Simulation summary

| Compound | Space group | System | Theory | Work function [eV] |
|---|---|---|---|---|
| hexagonal AlZrMg | P-62m, No. 189 | (10-10) face, 6.8 Å slab | DFT (LDA) | 4.0 |
| rhombohedral Sn4PdIr2 | R-3m, No. 166 | (10-11) face, 7.2 Å slab | DFT-r2SCAN | 4.4 |
| cubic MoWNb2 | F-43m, No. 216 | (110) face, 6.8 Å slab | DFT-r2SCAN | 4.6 |
| PdCu8 | - | (100) film, about 12 Å thick ({110} on the underlying cubic axes), with Zn for the outermost Cu | WC | 3.6 |